Computed values

Sn₂Si₂CGe₃ (Cmm2), neutral vacant Si site (next to 1 C), 32-atom cell by HSE06 => theoretical E_gap (HOMO-LUMO) 0.000 eV
In₈PAs₆Sb (Cm), neutral In antisite on the As site (site 3 of 6), 32-atom cell, from the pure elements by rev-vdW-DF2 (remark: doubtful: it includes the strain energy of another functional's geometry) => E_form 1.76 eV
Ca₆Si₂O (P2₁/c) by HSE06 => theoretical largest gap near E_F 0.782 eV, theoretical E_gap (HOMO-LUMO) 0.782 eV
V₄N (Pm3̄m) by PET-OMAD-S (machine-learned potential) => Voigt–Reuss–Hill shear modulus 55.34 GPa, Young's modulus (Voigt–Reuss–Hill average) 153.7 GPa, elastic constant C11 313.2 GPa, elastic constant C12 188.6 GPa, elastic constant C44 51.14 GPa, ν_H 0.389
La₆C₂N (C2/m), (010)-oriented surface, 3.6 Å film by PBEsol => N(E) within ~0.2 eV of E_F 1.407 states/eV per atom
Ni₂HfAs₂ (P3̄m1), Cu replacing Ni, 1 in 12 by r2SCAN => substitution energy E_sub 0.43 eV
NiBa₂F₆ (P3̄m1) by r2SCAN (remark: doubtful) => average electron effective mass 4.96 mₑ
GaB₂ (P6/mmm) by PET-OMAD-S (machine-learned potential) => atomic volume 9.6 A^3/atom